Computed values

Ta2Pd in P4/nmm, neutral Ta vacancy (next to 1 Pd and 13 Ta), 24-atom cell, Ta-rich by DFT (r2SCAN) -> formation energy E_f 3.5 eV
(110) orthorhombic Pt3Ag7 surface in Pmm2, no. 25, film 4.6 angstroms in thickness by vdW-DF-cx -> vacuum work function 5.0 eV
trigonal Pd2Ni2AgIn5 in P3m1, no. 156, neutral vacant nickel site (site 2 of 2), periodic cell with 30 atoms by r²SCAN+rVV10 -> electronic density of states near the Fermi level (within about 0.4 eV) 0.400 states/eV per atom
NaMnSi2O6 clinopyroxene, platinum atom occupying a manganese lattice site, substituted fraction x = 1/4 by DFT (r2SCAN) (remark: doubtful) -> computed max. energy gap near EF 0.991 eV
CoNi2Cu3Al6 in Cmmm, Cd substituting for Al (8-fold site), 16.7% Cd by DFT (PBEsol) -> electronic density of states near the Fermi level (within about 0.4 eV) 0.340 states/eV per atom, total spin magnetic moment of the cell 0.000 Bohr magnetons, maximum site-projected spin moment 0.000 Bohr magnetons
HfSSe in C2/m, sheet, 1 layer by r²SCAN+D3(BJ) -> electron band mass 0.36 mₑ
Sc2ZnGa, thin film exposing the (110) face, about 9 Å thick, with indium in place of the outermost gallium by DFT (r2SCAN) -> vacuum work function 3.9 eV
rhombohedral SnGe3Si10 in R3m, no. 160, neutral vacant germanium site (site 1 of 3), periodic cell with 42 atoms by hybrid DFT (HSE06) -> electronic density of states near the Fermi level (within about 0.4 eV) 0.080 states/eV per atom
monoclinic Cd2Si2P3As in C2, no. 5 by DFT (PBEsol) -> bulk modulus B 79 GPa
chalcopyrite GaAs0.5Sb0.5, selenium atom occupying an arsenic lattice site, substituted fraction x = 1/8 by DFT (PBEsol) (remark: doubtful) -> energy of substitution 0.1 eV
(101) tetragonal GdFe2B2 surface in I4/mmm, no. 139, film 10.0 angstroms in thickness by rev-vdW-DF2+U+SOC -> magnetic moment per atom 1.5 μB per atom
CsSnSb in C2/m, (110) surface, 8.4 Å film by BLYP -> E_vac − E_CBM 2.9 eV